{"formula": "CaZnCl4", "sg": "I41/a", "xc": "r2SCAN", "r2SCAN gap without the coupling [eV]": 5.16}
{"formula": "C16H13ClO2", "sg": "P1", "xc": "r2SCAN+rVV10", "electrons per atom (filled shells, Cl 3p)": 5.1, "band centre from the valence band top (filled shells, Cl 3p) [eV]": -3.00}